Calculated properties

At the LDA level, a boron substitutional on silicon (B_Si) in high-pressure clinoenstatite (magnesium metasilicate) (C2/c) (substituted fraction x = 1/8) (remark: doubtful: it includes the strain energy of another functional's geometry) shows a substitutional energy of 3.82 eV.
According to BEEF-vdW, Nb6Mo5Cu (Immm) has an average DOS within approximately ±0.4 eV of the Fermi level of 0.738 states/eV per atom.
At the PBEsol level, TiVInC(10-10) (P6_3mc) (13.2 Å thick film) shows a mean nearest-neighbour distance of 2.219 Å, a slab thickness between the outermost nuclei of 13.94 Å and a minimum distance between any two atoms of 1.952 Å.
According to HSEsol+SOC, KGeTe3(001) (P-1) (6.5 Å thick film) has an E_vac − E_CBM of 3.32 eV.
According to LDA, N substituting for O in K2LaO6I (Fm-3m) (16.7% N) has a calculated gap between the highest occupied and lowest unoccupied levels of 0.000 eV.
At the LDA level, BaMg2As2(100) (I4/mmm) (8.6 Å thick film) shows a calculated band gap of 0.37 eV.
At the optB86b-vdW level, ordered Mo0.5W0.5Pt2Si3 (Pm) shows an average DOS within approximately ±0.4 eV of the Fermi level of 0.219 states/eV per atom.
At the HSE06 level, the neutral oxygen vacancy (V_O) (site 3 of 4) in TiGe3O8 (P2/m) (48-atom simulation cell) shows an average outward displacement of the defect's nearest neighbors of 0.001 Å and a maximum host-atom displacement of 0.171 Å.
At the r²SCAN level, Cu substituting for Mg in MgLa2MnO6 (R-3) (1 in 4) shows a substitutional energy of 5.00 eV.
According to LDA, the neutral indium vacancy (V_In) (site 3 of 3) in In3Al4P6As (Cm) (42-atom simulation cell) (remark: doubtful: the moment doesn't fit the electron count, so bands are partly filled on this k-mesh) has a M_tot per cell of 0.641 μ_B and a largest atomic spin magnetic moment of 0.184 μ_B.
At the HISS level, ordered K0.5Na0.5TlO(010) (Cm) (7.1 Å thick film) shows a calculated band gap of 2.40 eV.
At the r²SCAN level, Na5AuBr4 (C2/m) shows an atomic volume of 26.2 Å³ per atom.
At the r²SCAN level, MgHf2C(11-20) (R-3m) (9.8 Å thick film) shows a specific surface energy of 2.19 J m⁻².
According to PBEsol, the (100) surface plane of indium arsenate (InAsO4) (I4_1/amd) (10.3 Å thick film) has an ionisation energy of 7.86 eV.
According to r2SCAN+D3(BJ), Sb substituting for Se (site 2 of 6) in HfZr3Se6Te2 (P3m1) (1 in 24) (remark: doubtful) has a length of lattice vector c of 25.36 Å.
At the PET-OMat-S (machine-learned potential) level, ordered Hf2Te0.25Se0.25S0.5 (Imm2) shows a formation enthalpy of -0.80 eV per atom.
According to r²SCAN, a neutral Sc interstitial in Sc2C (R-3m) (36-atom cell) has a maximum host-atom displacement of 0.475 Å.
At the r2SCAN+D3(BJ) level, a 2D sheet of ordered Hf0.5Ti0.5VSe4 (C2/m) (number of layers: 2) shows a calculated band gap of 0.00 eV.
At the HISS level, Ca2SnTe3(11-20) (P-3m1) (11.1 Å thick film) shows a calculated band gap of 1.37 eV.
At the LDA level, Te6AsP7 (Pm) (remark: doubtful: it includes the strain energy of another functional's geometry) shows a mixing energy relative to Te3As4 and Te3P4 in the R-3m structure of 4.396 meV per atom.
According to HSE06, HfPtNiZn(100) (I-4m2) (4.0 Å thick film) has an average DOS within approximately ±0.2 eV of the Fermi level of 0.348 states/eV per atom.
According to mBEEF, K2CdSnS4(100) (C2) (14.2 Å thick film) (remark: doubtful: it includes the strain energy of another functional's geometry) has a specific surface energy of 0.26 J m⁻².
According to mBEEF, Ga2Al2NP3(11-20) (R3m) (3.7 Å thick film) (remark: doubtful: it includes the strain energy of another functional's geometry) has a specific surface energy of 0.39 J m⁻².
According to PBEsol, Zr4TaN4(001) (I4/m) (9.2 Å thick film) has a vacuum work function of 3.00 eV.